First-principles data

Ca2AlTaO6 (P21/c), holes by HSE06 + SOC -> Seebeck coefficient α for a doping density of 1e+18/cm³ at 300 K 776 μV/K, Seebeck coefficient α for a doping density of 1e+19/cm³ at 300 K 577 μV/K, Seebeck coefficient α for a doping density of 1e+20/cm³ at 300 K 380 μV/K, Seebeck coefficient α for a doping density of 1e+21/cm³ at 300 K 193 μV/K
Sr2Nb2O7 (Cmcm), holes by r2SCAN + SOC -> Seebeck coefficient α for a doping density of 1e+18/cm³ at 300 K 715 μV/K, Seebeck coefficient α for a doping density of 1e+19/cm³ at 300 K 517 μV/K, Seebeck coefficient α for a doping density of 1e+20/cm³ at 300 K 318 μV/K, Seebeck coefficient α for a doping density of 1e+21/cm³ at 300 K 119 μV/K
ordered Hf0.5Zr0.5O2 (No. 14), electrons as charge carriers by r2SCAN + SOC -> Seebeck coefficient α for a doping density of 1e+18/cm³ at 300 K -601 μV/K, Seebeck coefficient α for a doping density of 1e+19/cm³ at 300 K -407 μV/K, Seebeck coefficient α for a doping density of 1e+20/cm³ at 300 K -234 μV/K, Seebeck coefficient α for a doping density of 1e+21/cm³ at 300 K -115 μV/K
Ba4BiInO8 (Cmmm), electrons by HSE06 + SOC -> Seebeck coefficient α for a doping density of 1e+18/cm³ at 300 K -409 μV/K, Seebeck coefficient α for a doping density of 1e+19/cm³ at 300 K -218 μV/K, Seebeck coefficient α for a doping density of 1e+20/cm³ at 300 K -72 μV/K, Seebeck coefficient α for a doping density of 1e+21/cm³ at 300 K -25 μV/K